Crystal	Space group	System	Theory	Remark	²⁹Si isotropic hyperfine coupling constant [MHz]	Anisotropic part b of the silicon-29 hyperfine interaction (where A∥ = a + 2b) [MHz]
diamond cubic Si	Fd-3m	Ti on Si's site, charge -1, spin 1/2, about D2d symmetry, nucleus: Si with 4 Si at 2.34 to 2.36 Å, 3.87 Å from the atom with the most spin, mean of 4 alike	DD-PBE0 on HSE06 geometries	sensitive to the k-mesh; the isotropic part lacks core polarization	-0.19	-0.10